Computed values

barium platinum germanide BaPtGe$_2$ (Cmcm) by r2SCAN -> shear modulus 35.0 GPa, elastic modulus (E) 91.0 GPa, Poisson's ratio 0.30, ρ$_{calc}$ 8.48 g/cm3, bulk modulus −V(∂P/∂V) 75.3 GPa, A$_U$ 0.25
yttrium indium sulfide Y$_3$InS$_6$ (Pnnm) by r2SCAN -> shear modulus 41.0 GPa, elastic modulus (E) 106 GPa, Poisson's ratio 0.29, ρ$_{calc}$ 4.45 g/cm3, bulk modulus −V(∂P/∂V) 84.8 GPa, A$_U$ 0.13
BaCa2Al9 (R-3m) by r2SCAN -> shear modulus 34.4 GPa, elastic modulus (E) 86.5 GPa, Poisson's ratio 0.26, ρ$_{calc}$ 2.98 g/cm3, bulk modulus −V(∂P/∂V) 59.4 GPa, A$_U$ 0.22
intermetallic ScW$_2$Al$_4$ (I4/mmm) by r2SCAN -> shear modulus 101 GPa, elastic modulus (E) 249 GPa, Poisson's ratio 0.24, ρ$_{calc}$ 7.49 g/cm3, bulk modulus −V(∂P/∂V) 156 GPa, A$_U$ 0.40
BaSr2CoO5 (I4/mcm) by r2SCAN+U -> shear modulus 51.0 GPa, elastic modulus (E) 128 GPa, Poisson's ratio 0.25, ρ$_{calc}$ 5.42 g/cm3, bulk modulus −V(∂P/∂V) 86.7 GPa, A$_U$ 0.11
FeGeSe (P21/c) by r2SCAN -> shear modulus 105 GPa, elastic modulus (E) 248 GPa, Poisson's ratio 0.18, ρ$_{calc}$ 7.44 g/cm3, bulk modulus −V(∂P/∂V) 128 GPa, A$_U$ 0.33
intermetallic Tm$_2$NiSn$_6$ (Cmmm) by r2SCAN -> shear modulus 43.7 GPa, elastic modulus (E) 109 GPa, Poisson's ratio 0.25, ρ$_{calc}$ 8.68 g/cm3, bulk modulus −V(∂P/∂V) 70.4 GPa, A$_U$ 0.21
Zr2CoAs (P21/m) by r2SCAN -> shear modulus 80.6 GPa, elastic modulus (E) 202 GPa, Poisson's ratio 0.25, ρ$_{calc}$ 7.41 g/cm3, bulk modulus −V(∂P/∂V) 136 GPa, A$_U$ 0.30